Simulation summary

When the surface reaction SiCl4_ads → SiCl3_ads + Cl_ads on single-crystal Ru(0001) is calculated with rev-vdW-DF2 (remark: this method missed its lab check), the barrier height from the adsorbed reactant to the transition state is 0.30 eV and the transition-state energy relative to the gas-phase reactant is -0.31 eV. When the reaction Mo(N(CH3)2)4* → Mo(N(CH3)2)3* + N(CH3)2* on Si-terminated tetragonal MoSi2(112) precovered with 15.7 Si per nm² (surface cell area 1.65 nm²) is calculated with optB88-vdW//rev-vdW-DF2 (remark: the same calculation in rev-vdW-DF2 missed its lab check on clean surfaces' barriers; the surface itself rearranges; the layer rearranges into a lower form than its reference; an adsorbed state may be short-lived; the barrier may be too high, as the path starts above the reactants' lowest state; the search may have missed a lower arrangement of the layer; the layer is metastable), the barrier height from the adsorbed reactant to the transition state is 1.06 eV. We ran RPBE//rev-vdW-DF2 on CH2OH(ads) → CHOH(ads) + H(ads) on Si-terminated tetragonal WSi2(112) and found that its barrier height from the adsorbed reactant to the transition state is 1.71 eV. We ran optB88-vdW//rev-vdW-DF2 on the reaction Rh(Me-amd)(CO)* → Rh(CO)* + Me-amd* on Rh(111) (Me-amd: N,N'-dimethylacetamidinate) (remark: the same calculation in rev-vdW-DF2 missed its lab check) and found that its barrier height from the adsorbed reactant to the transition state is 0.58 eV. When the decomposition Al(CH3)2Cl* → Al(CH3)2* + Cl* over Al-terminated γ-TiAl(110) is calculated with RPBE//rev-vdW-DF2 (remark: the top lies below the separated reactants or products), the barrier height from the adsorbed reactant to the transition state is 0.21 eV and the transition-state energy relative to the gas-phase reactant is -0.29 eV. We ran optB88-vdW//rev-vdW-DF2 on the reaction CH3C(O)CHCCH2* → CH3CCHCCH2* + O* on Al/Sc-terminated Al3Sc(111) (remark: the same calculation in rev-vdW-DF2 missed its lab check) and found that its barrier height from the adsorbed reactant to the transition state is 0.56 eV and its transition-state energy relative to the gas-phase reactant is -2.73 eV. When SiH3SiH* → SiH3* + SiH* on Co/Si-terminated CoSi(100) is calculated with r2SCAN+rVV10//rev-vdW-DF2 (remark: the same calculation in rev-vdW-DF2 missed its lab check; the slab's lower magnetic state isn't used), the barrier height from the adsorbed reactant to the transition state is 0.35 eV. When dissociation of adsorbed cyclo[C(CHCH)CHCHCHCHCH] into cyclo[C(CHC)CHCHCHCHCH]* and H* on Mo(111) is calculated with r2SCAN+rVV10//rev-vdW-DF2 (remark: the same calculation in rev-vdW-DF2 missed its lab check), the barrier height from the adsorbed reactant to the transition state is 0.50 eV. When the reaction SiCl2CH3* → SiClCH3* + Cl* on Si-terminated C54-TiSi2(111) is calculated with optB88-vdW//rev-vdW-DF2 (remark: the same calculation in rev-vdW-DF2 missed its lab check), the barrier height from the adsorbed reactant to the transition state is 0.16 eV. When the reaction SiBrCl2* → SiBrCl* + Cl* on Si-terminated NbSi2(10-12) is calculated with r2SCAN+rVV10//rev-vdW-DF2 (remark: the same calculation in rev-vdW-DF2 missed its lab check), the barrier height from the adsorbed reactant to the transition state is 0.24 eV. When the reaction cyclo[CH(SiI2)CHCHCHCH]* → (Cp)* + SiI2* on Si-terminated NiSi2(111) is calculated with rev-vdW-DF2 (remark: this method missed its lab check; a reactant or product has no intact minimum), the barrier height from the adsorbed reactant to the transition state is 1.30 eV. When the reaction ring-C6* → chain-C6* on Al/Ir-terminated IrAl(110) (chain-C6: a chain of bare carbon atoms, ring-C6: a ring of bare carbon atoms) is calculated with rev-vdW-DF2 (remark: this method missed its lab check), the barrier height from the adsorbed reactant to the transition state is 0.62 eV. We ran rev-vdW-DF2 on the splitting of surface-bound CH2NCH2 into surface-bound CH2NCH and one hydrogen adatom on the (001) face of beta-Mo2N terminated by molybdenum and nitrogen (remark: this method missed its lab check; the program warned about an electronic state) and found that its barrier height from the adsorbed reactant to the transition state is 0.45 eV. When HCN* dissociation into CH* and N* on the N/Ti-terminated TiN(100) surface is calculated with rev-vdW-DF2 (remark: this method missed its lab check), the barrier height from the adsorbed reactant to the transition state is 2.54 eV and the transition-state energy relative to the gas-phase reactant is 1.89 eV. When Cl atom transfer from adsorbed SiH3Cl to the Si-terminated CoSi2(111) surface, leaving SiH3* is calculated with RPBE//rev-vdW-DF2 (remark: the reactant is unbound in this method, so this means little), the barrier height from the adsorbed reactant to the transition state is 1.00 eV. When the reaction SiHCl2* → SiHCl* + Cl* on Si-terminated IrSi(011) (axes b < a < c) is calculated with rev-vdW-DF2 (remark: this method missed its lab check), the barrier height from the adsorbed reactant to the transition state is 0.09 eV. When the surface reaction SiHCl3_ads → SiHCl2_ads + Cl_ads on single-crystal Ir(111) is calculated with RPBE//rev-vdW-DF2 (remark: it probably has a faster way to split; the saddle is mainly another motion than the bond's breaking; the reactant is unbound in this method, so this means little), the barrier height from the adsorbed reactant to the transition state is 0.97 eV. We ran RPBE//rev-vdW-DF2 on the surface reaction CH2CHCH2_ads → CH2CHCH_ads + H_ads on single-crystal Co(0001) and found that its barrier height from the adsorbed reactant to the transition state is 0.61 eV. When the surface reaction CNH* → CN* + H* on the Si-terminated MnP-type RhSi(011) surface (axes b < a < c) is calculated with r2SCAN+rVV10//rev-vdW-DF2 (remark: the same calculation in rev-vdW-DF2 missed its lab check), the barrier height from the adsorbed reactant to the transition state is 0.89 eV. When the reaction Al(CH3)2ClI* → Al(CH3)2Cl* + I* on Al-terminated θ-CuAl2(001) precovered with 8.2 Cl per nm² (1.46 nm² cell) is calculated with optB88-vdW//rev-vdW-DF2 (remark: the same calculation in rev-vdW-DF2 missed its lab check on clean surfaces' barriers; the surface itself rearranges; the layer rearranges into a higher form than its reference, and a lower one may exist; only an estimate, as no saddle converged), the barrier height from the adsorbed reactant to the transition state is 0.40 eV and the reverse barrier referenced to the products adsorbed separately is 0.35 eV. We ran rev-vdW-DF2 on the reaction iPr-dad* → 2 CH3CH(CH3)NCH* on Ni/Si-terminated NiSi(111) (iPr-dad: 1,4-diisopropyl-1,4-diazabutadiene) (remark: this method missed its lab check; the surface itself rearranges; the barrier may be too low, as DFT didn't follow the whole path) and found that its barrier height from the adsorbed reactant to the transition state is 0.69 eV. When the reaction vtms* → Si(CH3)2(CHCH2)* + CH3* on Cu(111) (vtms: vinyltrimethylsilane, SiC5H12) is calculated with RPBE//rev-vdW-DF2 (remark: the reactant is unbound in this method, so this means little), the barrier height from the adsorbed reactant to the transition state is 1.84 eV. We ran RPBE//rev-vdW-DF2 on the reaction SiCl2F2* → SiCl2F* + F* on Si-terminated Mo3Si(110) (remark: DFT didn't follow the whole path; the reactant is unbound in this method, so this means little) and found that its barrier height from the adsorbed reactant to the transition state is 0.65 eV. When the reaction cyclo[CH(SiI3)CHCHCHCH]* → cyclo[CH(SiI2)CHCHCHCH]* + I* on Ni-terminated δ-Ni2Si(100) (axes b < a < c) is calculated with rev-vdW-DF2 (remark: this method missed its lab check), the barrier height from the adsorbed reactant to the transition state is 0.05 eV and the transition-state energy relative to the gas-phase reactant is -2.68 eV.